Calculated properties

## (0 1 0) monoclinic Bi2O3 surface, top layer O, then Bi, from the bulk band edges
r2SCAN results
E_vac − E_CBM: 2.5 eV

## (0 0 1) orthorhombic Ag2SiO3 surface (P2_12_12_1, #19), top layer Ag, then O, from the bulk band edges
r2SCAN results
E_vac − E_CBM: 4.2 eV

## (0 0 1) orthorhombic CuGd2RbS4 surface (Cmcm, #63), top layer half a plane of RbCuS, then S, from the bulk band edges
HSE06 results
E_vac − E_CBM: 3.1 eV

## (1 0 0) cubic NiSr2TeO6 surface (Fm-3m, #225), top layer half a plane of Sr2O2, then NiTeO4, Sr2O2 and NiTeO4, from the bulk band edges
HSE06 results
E_vac − E_CBM: 1.3 eV

## (10-110) rhombohedral CaBa2B6O12 surface (R-3c, #167), top layer O, then O and O, from the bulk band edges
r2SCAN results
E_vac − E_CBM: 1.1 eV

## (2 1 1) tetragonal SrTe3O8 surface (P4_2/m, #84), top layer half a plane of O, then Te (out of TeO), O (out of TeO), half a plane of O and SrO, from the bulk band edges
r2SCAN results
E_vac − E_CBM: 3.1 eV

## (1 0 0) monoclinic SrXe3F18P2 surface (C2/m, #12), top layer 3 F, then F, 2 Xe, F, 2 Xe, F (out of 3 F) and F, from the bulk band edges
HSE06 results
E_vac − E_CBM: 4.7 eV

## (1 1 0) cubic Hg3MgS4 surface (P-43m, #215), top layer MgHgS2, then Hg2S2, from the bulk band edges
r²SCAN+rVV10 results
E_vac − E_CBM: 5.2 eV

## (10-110) rhombohedral TeSe2 surface (R-3m, #166), top layer Se, then Se, Te and Se, from the bulk band edges
r²SCAN+rVV10 results
E_vac − E_CBM: 5.2 eV

## (1 0 3) chalcopyrite CuBS2 surface, top layer S, then B, from the bulk band edges
r2SCAN results
E_vac − E_CBM: 4.2 eV

## (1 0 0) monoclinic Ti2CaF10 surface (C2, #5), top layer 2 F, then CaTi2F6, from the bulk band edges
HSE06 results
E_vac − E_CBM: 5.0 eV

## (1 1 2) tetragonal CdCuAgSiS4 surface (I-4, #82), top layer S, then AgCuCdSi, from the bulk band edges
HSE06 results
E_vac − E_CBM: 5.1 eV

## double perovskite Ba2ScNbO6 (Fm-3m), (100) surface, ending in Ba2O2 over ScNbO4, from the bulk band edges
HSE06 results
E_vac − E_CBM: 0.3 eV

## (1 1 0) monoclinic Sn3Ca2O8 surface (C2/m, #12), top layer O, then O and Ca, from the bulk band edges
HSE06 results
E_vac − E_CBM: 3.3 eV

## SrB12H12 (P31c), (11-20) surface, ending in H (out of BH2) over H (out of BH), H, B (out of BH), H, B, B, BH (out of BH2) and BH, from the bulk band edges
HSE06 results
E_vac − E_CBM: 1.4 eV

## AgAlTeSe (Cc), (110) surface, ending in Se over Al, from the bulk band edges
HSE06 results
E_vac − E_CBM: 3.9 eV

## (1 0 1) orthorhombic VMgO3 surface (Cmcm, #63), top layer VMgO3, then VMgO3, from the bulk band edges
r2SCAN results
E_vac − E_CBM: 2.6 eV

## (10-10) trigonal ZnY6Ge2S14 surface (P3, #143), top layer half a plane of Zn, then 2 S, from the bulk band edges
HSE06 results
E_vac − E_CBM: 3.0 eV

## (1 0 2) triclinic BiGd3O7 surface (P-1, #2), top layer 3 O, then 3 O and O, from the bulk band edges
HSE06 results
E_vac − E_CBM: 4.4 eV

## (0 0 1) orthorhombic perovskite CrYbO3 surface, top layer 2 O, then O, from the bulk band edges
r2SCAN results
E_vac − E_CBM: 4.6 eV

## CuGaTeSe (Cc), (110) surface, ending in Se over Ga, Se and Ga, from the bulk band edges
r²SCAN+rVV10 results
E_vac − E_CBM: 4.5 eV

## (0 1 1) orthorhombic La6BO6N3 surface (Cmcm, #63), top layer ON (out of LaO2N), then LaO (out of LaO2N) and La, from the bulk band edges
r2SCAN results
E_vac − E_CBM: 2.2 eV

## CaV3O8 (C2/m), (001) surface, ending in half a plane of Ca over O, from the bulk band edges
HSE06 results
E_vac − E_CBM: 3.8 eV

## (2 1 0) cubic Zn7CdSe8 surface (F-43m, #216), top layer Se (out of 3 Se), then Se, from the bulk band edges
r2SCAN results
E_vac − E_CBM: 4.7 eV